Simulation summary

compound & symmetry & case & theory & remark & result & experimental value \\
\hline
PdTeSe & P3m1, no. 156 & S$_\text{Se}$ center, 1 in 9 & DFT (PBEsol) & - & substitution energy 0.16 eV & - \\
Cd$_{2}$HgS$_{2}$Te & P3m1, no. 156 & - & Stillinger-Weber (force field) & - & frequency of the lowest Γ-point optical mode (negative values denote imaginary frequencies) 52.50 cm^-1 & - \\
IrCo$_{6}$ & R$\bar{3}$, no. 148 & - & DFT (PBEsol) & - & lattice parameter a 6.595 Å; lattice parameter c 6.100 Å; ρ$_{calc}$ 11.84 g/cm3; average nearest-neighbor distance 2.453 Å; average nearest-neighbor distance around Ir (CN = 12) 2.508 Å & - \\
Na$_{2}$LiN$_{3}$O$_{6}$ & Imm2, no. 44 & (010) facet, 15.4 Å film & DFT (PBEsol) & - & valence band maximum below the vacuum level 5.03 eV & - \\
Ag$_{3}$AsO$_{4}$ (trisilver arsenate) & P$\bar{4}$3n, no. 218 & - & DFT (PBE) & - & lattice parameter a 6.232 Å & a = 6.12 Å (cubic (H2_1)) \\
Ni$_{2}$Al$_{5}$ & C2/m, no. 12 & neutral V$_\text{Al}$ center (next to 8 Al and 5 Ni), 28-atom cell, Ni-rich & optB88-vdW & doubtful: it includes the strain energy of another functional's geometry & defect formation enthalpy ΔH$_{f}$ 0.02 eV & - \\
WMo$_{2}$VO$_{8}$ & Cm, no. 8 & - & PBE+D3(BJ) & - & average nearest-neighbor distance around O (CN = 3) 2.012 Å & - \\
MoPBr & R3m & - & DFT-LDA & doubtful: it includes the strain energy of another functional's geometry & E$_{form}$ -0.43 eV per atom & - \\
Mo$_{2}$Se$_{3}$Te & P3m1, no. 156 & neutral V$_\text{Se}$ center (site 3 of 3), under -1.5% of biaxial strain in the (0001) plane, 24-atom cell, from the pure elements & vdW-DF-cx & doubtful: it includes the strain energy of another functional's geometry & defect formation enthalpy ΔH$_{f}$ 2.95 eV & - \\
alpha-cristobalite silicon(IV) oxide & - & (001) facet, 8.9 Å film & WC & - & valence band maximum below the vacuum level 7.88 eV & SiO2 (amorphous): ionisation energy 9.4 eV \\
RuCuAl4 & R-3m & (11-20) surface, 8.2 Å film & DFT (PBEsol) & - & work function Φ 4.48 eV & - \\
MgIn$_{2}$Sb & Cm, no. 8 & - & DFT (PBEsol) & - & mean density of states in a window of roughly ±0.4 eV centred on E$_{F}$ 0.351 states/eV per atom & - \\
zircon-type thorium orthogermanate & - & - & r2SCAN+D3(BJ) & - & E$_{form}$ -3.04 eV per atom & - \\
PdCdO$_{3}$ & Cc, no. 9 & (010) facet, 14.2 Å film & DFT (PBE) & doubtful: it includes the strain energy of another functional's geometry & γ$_{surf}$ 0.40 J m-2 & - \\
HfCoNiSi$_{2}$ & I$\bar{4}$m2, no. 119 & (100) facet, 5.6 Å film & DFT (PBE) & - & work function Φ 4.58 eV & - \\
WMoS$_{4}$ & P$\bar{3}$m1, no. 164 & neutral S$_\text{W}$ center, 48-atom cell, from the pure elements & PET-OMAD-S+D3(BJ) (machine-learned potential) & - & defect formation enthalpy ΔH$_{f}$ 5.31 eV & - \\